With rev-vdW-DF2, we obtain for HCl decomposition (HCl* → Cl* + H*) over C-modified Mo(110) with 5.3 C adatoms per nm² (supercell area of 1.12 nm²) (remark: this method missed its lab check on clean surfaces' barriers; the surface itself rearranges; the layer rearranges into a lower form than its reference; the layer has a lower arrangement that the search missed; the saddle is mainly another motion than the bond's breaking) a reverse barrier referenced to the products adsorbed separately of 2.59 eV.

Calculations on a C atom (in CH3; bonded to 3 H, and to Al of the surface) of reacted ZnMe2 (split into CH3Zn (on O) and CH3 (on Al)) on bare, unpassivated (0001) surface of the α polymorph of Al2O3 (areal coverage of 0.73 per square nanometer) with PBEsol ΔSCF on r2SCAN+rVV10 geometries (remark: its lab check passed, but had no case like this; other products may be lower) yield a C 1s binding energy (referenced to the vacuum level of the adsorbate-free surface, calibrated to one measured line) of 287.60 eV.

With rev-vdW-DF2, we obtain for CH2CHCH2O adsorbed on the Ru(0001) surface (remark: this method missed its lab check) an E_f [CH4(g)/H2O(g)/H2(g) reference] of 1.95 eV.

With HSE06 (partly with r2SCAN force constants) + T-matrix and Boltzmann transport, we obtain for Se substituting for N in beta-N4Si3 (+1 charged defects on the threefold-axis N site (2c), 1×10^20 per cm³, phonon scattering by free carriers not included, mean over crystal directions) (remark: the same calculation in r2SCAN missed its lab check on dopants that give free carriers; the defect's scattering is probably a little low; this method makes the pure crystal's conductivity far too high) a phonon heat conductivity at a temperature of 200 K of 118 W/(m·K), a phonon heat conductivity at a temperature of 400 K of 68.5 W/(m·K) and a phonon heat conductivity at a temperature of 600 K of 49.1 W/(m·K).

With DFT-r2SCAN, we obtain for Au [Fm-3m, No. 225] (fully relaxed (110)[001] shear deformation) an energy increase ΔE relative to the unsheared crystal at 1.4% shear strain of 0.3 meV/atom, an energy increase ΔE relative to the unsheared crystal at 3.5% shear strain of 1.6 meV/atom and an energy increase ΔE relative to the unsheared crystal at 7% shear strain of 6.1 meV/atom.

With harmonic transition-state theory on r2SCAN+rVV10//rev-vdW-DF2, we obtain for the H2O* + Cl* → HCl* + OH* step on the (110) surface of RhAl with mixed Al/Rh termination (remark: the same calculation in rev-vdW-DF2 missed its lab check on barriers) a log10 of the forward rate constant in site⁻¹ s⁻¹ at 200 °C and unit coverages of 2.8, a log10 of the forward rate constant in site⁻¹ s⁻¹ at 300 °C and unit coverages of 4.7, a log10 of the forward rate constant in site⁻¹ s⁻¹ at 400 °C and unit coverages of 6.1 and a log₁₀(k_−1/s⁻¹), reverse step, per site with θ = 1 for each reacting adsorbate, T = 300 °C of 11.8.

Calculations on substitutional Mg on the Ga sublattice at an anti-phase boundary on (110) in GaSb [F-43m, No. 216] (net charge -1 e) with r2SCAN (VASP) (remark: not checked against measurements) yield an E_seg at the site nearest the fault plane, negative for binding of 0.466 eV and a ΔE_seg (most favorable site near the fault, negative = segregation favored) of -0.030 eV.

With LAK on r2SCAN geometries, we obtain for an O atom (of a hydroxyl; neighbours Ga at 1.88 Å (which has 4 O), Zn at 2.28 Å (5 O), In at 2.31 Å (3 O); H at 1.021 Å; 1.02 Å from the defect) at interstitial H (charge -1; as a hydroxyl; nearest metals Ga at 2.3 Å, Ga at 2.5 Å, Zn at 2.8 Å, In at 2.9 Å and In at 3.0 Å) in amorphous InGaZnO4 (remark: such values missed their lab check; a learned potential made the glass; it may ionize in a larger cell; metals trap two of the electrons, and in HSE06 such forms are almost never as stable as charge +1; includes a lasting rearrangement of the glass) a ¹⁷O QCC (C_Q) of -4.08 MHz and a ηQ of 0.52.

Calculations on a free-standing Hf0.5Zr0.5O2 slab (parent phase: polar orthorhombic Pca21, orientation: (111), cation layers: 3) (polarization along c, alternating Hf and Zr planes, 4 O per 45 Å² cell on each surface replaced by 2 F each) with r2SCAN+rVV10 (remark: not checked against measurements; it may have no barrier to the lower form; only metastable) yield a mean cation–anion bond length in cation layer 1 (numbered from the positively polarized face) of 2.097 Å, a mean cation–anion bond length in cation layer 2 (numbered from the positively polarized face) of 2.109 Å and a mean cation–anion bond length in cation layer 3 (numbered from the positively polarized face) of 2.090 Å.

With RPBE//rev-vdW-DF2, we obtain for an adlayer of Cp on N-terminated ε-TaN(10-11) (supercell area of 1.12 nm²) (remark: not checked against measurements; a forced packing, past saturation) an E_f per adsorbate at 4.5 nm⁻² (average, referenced to CH4(g) and H2(g)) of 6.97 eV.

Calculations on substitutional Ag in c-Si (charge -1, spin 1, about C3v symmetry, nucleus: Si with 4 Si at 2.32 to 2.36 Å, 3.82 Å from the atom with the most spin, mean of 3 alike) with DD-PBE0 on HSE06 geometries (remark: the ground state is unsure) yield a net spin within the atom's Voronoi cell of 0.016 electrons.

With RPBE + a Boltzmann size-effect model, we obtain for NTa2 [P-3m1, No. 164] (monocrystalline, zero surface specularity, mean over crystallographic orientations) (remark: not checked against measurements; its bulk resistivity comes from a calculation that missed its lab check) an electrical resistivity as a 5 nm thin film at 295 K of 28.5 μΩ-cm, an electrical resistivity as a 10 nm thin film at 295 K of 23.2 μΩ-cm, an electrical resistivity as a 20 nm thin film at 295 K of 20.5 μΩ-cm and an electrical resistivity as a 50 nm thin film at 295 K of 19.0 μΩ-cm.

With r2SCAN+rVV10, we obtain for orthorhombic Pca2₁ HfO2 (coherent (nucleation-free) switching through Pbcm, oxygen shifting across the cation planes, (011) film, +2% biaxial strain) (remark: this method missed its lab check; real films switch at far lower fields) an intrinsic switching field from the maximum slope of the energy path, forward of 16.6 MV/cm and an intrinsic Ec from the steepest slope of the path (backward) of 16.6 MV/cm.

Calculations on butyl(dimethylamino)dimethylsilane adsorbed on clean (111) facet of Cu (surface cell area 1.48 nm²) with transition-state theory on optB88-vdW//r2SCAN+rVV10 (remark: not checked against measurements) yield an activation energy for molecular desorption from the Arrhenius equation at 250 °C of 1.10 eV, a log10 of the rate constant for non-dissociative desorption in s⁻¹ at 150 °C of 6.2, a log10 of the rate constant for non-dissociative desorption in s⁻¹ at 250 °C of 8.8, a log10 of the rate constant for non-dissociative desorption in s⁻¹ at 350 °C of 10.4 and a log10 of the rate constant for non-dissociative desorption in s⁻¹ at 450 °C of 11.6.

Calculations on additional Cl adatom on Ir(111) already carrying 6.8 Cl atoms/nm² (supercell area of 1.03 nm²) with rev-vdW-DF2 (remark: this method missed its lab check on clean surfaces) yield an adsorption energy, with more negative values meaning stronger binding of -2.97 eV and a ΔE_ads relative to the clean surface (positive = weaker adsorption) of 0.26 eV.

With DFT-PBEsol, we obtain for Pt6 cluster adsorbed on monolayer WS2 (lowest-energy isomer identified, without surface reaction) (remark: the same calculation in r2SCAN+rVV10 missed its lab check; the program warned about an electronic state) an energy per atom to break the cluster up completely into isolated adatoms on the surface of 1.10 eV, an adatom detachment energy (one atom, final state an isolated adatom) of 1.71 eV, an energy per atom above the bulk-metal reference of 1.99 eV, an average binding energy per atom of the supported cluster, free-atom reference (positive = bound) of 4.43 eV, an E_frag (4 + 2 atoms, fragments adsorbed) of 2.63 eV and an E_frag (3 + 3 atoms, fragments adsorbed) of 3.25 eV.

Calculations on vacant O site in amorphous In–Ga–Zn oxide (In:Ga:Zn = 2:1:1) (S8 (171-atom structural model)) with HISS + transition-state theory with r2SCAN prefactors (remark: a learned potential made the glass; not checked against measurements) yield an activation energy of the defect's diffusivity at charge +2, 100 to 400 °C of 1.59 eV and a log10 of the diffusion prefactor in cm²/s (charge +2, 100 to 400 °C) of -2.1.

With DFT-r2SCAN, we obtain for O interstitial in amorphous In-Ga-Zn-O (In:Ga:Zn = 1:4:1) (charge 0, as a peroxide ion, with O bonded to Ga at 1.91 Å, Zn at 1.94 Å, and O bonded to Ga at 1.86 Å, In at 2.26 Å) (remark: a learned potential made the glass) an O–O bond length of 1.468 Å, a harmonic wavenumber of the highest localised defect vibration (host immobilised) of 906 1/cm and a mean Bader charge on those oxygen atoms of -0.70 e.

Calculations on a Ga atom (bonded to 4 O at 1.80 to 1.87 Å) (the 2nd highest in coupling of 3 such) in amorphous Ga-Zn oxide (Ga:Zn = 1:2) (defect-free, quenched sample 2) with LAK on r2SCAN geometries (remark: such values missed their lab check; a learned potential made the glass) yield a ⁷¹Ga C_Q of -9.3 MHz.

With PBE0-D3(BJ)//ωB97X-D3(BJ), we obtain for the gas-phase ion-pair formation e⁻ + GaCl2(StBu) → GaCl(StBu)⁺ + Cl⁻ + e⁻ (remark: not checked against measurements) a 0 K thermochemical limit for the reaction of 7.64 eV.

Calculations on the reaction O-H* + MoCl5 → O-MoCl4* + HCl on OH/4H-SiC(0001) (one OH on every first-layer Si) (0.98 nm² supercell, gas pressure 10 Pa) with transition-state theory on rev-vdW-DF2//r2SCAN+rVV10 (remark: this method missed its lab check on sticking probabilities; a higher saddle may lie on the way; on the hexagonally stacked one of this polytype's two terraces) yield a log10(net TOF / s⁻¹) at 150 °C, without competing reactions of -5.9, a log10(net TOF / s⁻¹) at 250 °C, without competing reactions of -5.3, a log10(net TOF / s⁻¹) at 350 °C, without competing reactions of -4.8 and a log10(net TOF / s⁻¹) at 450 °C, without competing reactions of -4.4.

Calculations on a C atom (in C2H6Al; bonded to 3 H and Al; one of 2 alike) of reacted AlHMe2 (split into C2H6Al (on O) and H (on Si)) on amorphous SiO2 with 4.1 OH groups/nm² (areal coverage of 0.69 per square nanometer) with r2SCAN+rVV10 (remark: one small patch, and a learned potential made the glass; the surface is metastable, as it has a lower form; other products may be lower) yield a length of the shortest carbon–hydrogen bond of 1.09 Å, a largest bond length d(C–H) of 1.10 Å, a r(C-Al) of 1.95 Å and a height above the topmost non-hydrogen atom of the adsorbate-free surface of 0.8 Å.

Calculations on polar orthorhombic (Pca21) ZrO2 with Sr on 3.12% of the cation sites and compensating vacancies on 1.56% of the O sites (biaxially strained (-1%) (111) film, single Zr31SrO63 SQS, coherent polarization reversal through the tetragonal structure) with HSE06 on r2SCAN+rVV10 geometries (remark: not checked against measurements) yield an energy barrier for polarization reversal of 38.6 meV per formula unit.

With r2SCAN+rVV10, we obtain for a single Ru adatom on one layer of pseudomorphic Cu on Rh(111) (remark: this method missed its lab check on metal adatoms; the adatom is metastable, as it's lower once it enters or rearranges the surface; it's partly embedded in the top layer; functionals disagree on its spin; the slab's magnetism may be an artefact; the added element's arrangement is assumed) an adsorption energy relative to the free atom (negative = bound) of -3.961 eV.